Compound  Symmetry  Case  measured  Method  Remark  Conduction-band effective mass [m0]
Sr2ScS3F  I4mm  -  -  DFT-PBE  doubtful  0.40
Pb₃Sn₂ZnS₆  P4mm  -  -  DFT (LDA)  -  0.31
AlPb₂NbO₆  Pmm2  lattice parameters set to ScPb₂NbO₆ values  -  DFT-PBEsol  doubtful  1.30
CaAu₂O₄  I4₁/a  -  -  DFT-PBEsol  -  2.47
Bi2As4SeTe8  Cm  on the lattice of Bi2Sb4SeTe8  -  r2SCAN+D3(BJ)  doubtful  0.14
cubic SrSnO3  Pm-3m  -  -  DFT-PBEsol  -  0.20
moissanite-6H (SiC)  -  +2% (0001) biaxial strain, out-of-plane dimension fixed  unstrained SiC (6H, P63mc): electron mass = 0.61 m_e  GFN1-xTB (tight binding)  -  0.62
ZnP₄  P4₁2₁2  uniaxial strain ε = +2.4% along [100]  -  DFT-PBEsol  doubtful  0.54
Sr3ZrHfTiO9  Amm2  at 20 GPa  -  DFT (LDA)  -  0.53
Sn₉Si₃O₁₆  C222  -  -  SCAN  -  0.49
GeSi5  Pmma  at 1.5 GPa  -  DFT-PBE  doubtful  0.26
Cd₅Zn₃Te₈  Cm  -  -  PBE+D3  -  0.07